GGA-PBEsol predicts that ordered Sn0.25Ge0.25Si0.5O2 (No. 1) has an average bond length from Ge to its 5 closest atoms of 2.026 Å. GGA-PBEsol predicts that ordered NbAs0.5P0.5 (0 1 0) (No. 44) (8.5 Å film) has an average distance from each atom to its closest neighbor of 2.506 Å, a slab thickness between the outermost nuclei of 7.025 Å and a shortest interatomic distance d_min of 2.450 Å. GGA-PBEsol gives Mo substituting for Ti in C54 TiSi2 (Fddd) (1 in 12) a density of states within about 0.4 eV of the Fermi energy of 0.323 states/eV per atom. PBE+D3(BJ) predicts that an In-on-Ge substitution (5-fold site) in Be2CaGe2 (No. 67) (1 in 12) has a density of states within about 0.4 eV of the Fermi energy of 0.181 states/eV per atom.